First-principles data

F2Ge (120) surface (Pnma), F-terminated, with Ge beneath / r2SCAN+rVV10 / outer atoms move out from slab middle (F): -0.83 Å
Li2SeO4·H2O (10-1) surface (P2_1), H-terminated, with H, a half-occupied layer of O and LiO beneath / r2SCAN meta-GGA / surface energy: 0.3 J/m2